{"compound": "A-type Y2O3", "space_group": "P-3m1", "system": "(0001) slab, 5.8 Å film", "method": "PBEsol", "surface energy σ [J/m^2]": 0.87, "measured": "Y2O3 (cubic, Ia-3): mean surface energy = 1.66 J/m² (surface enthalpy)"}
{"compound": "SnSiO4", "space_group": "Cmmm", "system": "(010) surface, 12.9 Å film", "method": "MS2", "remark": "doubtful: it includes the strain energy of another functional's geometry", "surface energy σ [J/m^2]": 1.36}
{"compound": "WMo3", "space_group": "P4/mmm", "system": "(110) slab, 6.7 Å film", "method": "PET-OMat-S (machine-learned potential)", "surface energy σ [J/m^2]": 2.93}
{"compound": "beta1-NiZn", "system": "(110) slab, 3.8 Å film", "method": "PBE", "surface energy σ [J/m^2]": 1.53}
{"compound": "FeAl", "space_group": "Pm-3m", "system": "(110) surface, 10.1 Å film", "method": "MEAM (force field)", "surface energy σ [J/m^2]": 1.67}
{"compound": "ZnSiSb2", "space_group": "P3m1", "system": "(11-20) slab, 4.3 Å film", "method": "PBE", "surface energy σ [J/m^2]": 0.31}
{"compound": "delafossite AgInO2", "space_group": "R-3m", "system": "(11-20) slab, 6.6 Å film", "method": "optB88-vdW", "remark": "doubtful: it includes the strain energy of another functional's geometry", "surface energy σ [J/m^2]": 1.11}
{"compound": "RhPtPb4", "space_group": "Cmme", "system": "(110) slab, 5.1 Å film", "method": "PBE", "surface energy σ [J/m^2]": 0.51}
{"compound": "TiNbSi4", "space_group": "F222", "system": "(110) slab, 4.2 Å film", "method": "PET-MAD-S 1.6 (machine-learned potential)", "surface energy σ [J/m^2]": 2.01}
{"compound": "NbPt2", "space_group": "Immm", "system": "(010) slab, 4.0 Å film", "method": "PET-OMAD-S (machine-learned potential)", "surface energy σ [J/m^2]": 2.81}
{"compound": "rhombohedral perovskite BiAlO3", "system": "(11-20) slab, 8.1 Å film", "method": "SevenNet-l3i5 (machine-learned potential)", "surface energy σ [J/m^2]": 0.98}
{"compound": "TiCu2", "space_group": "Cmcm", "system": "(001) slab, 6.5 Å film", "method": "PBEsol", "surface energy σ [J/m^2]": 1.86}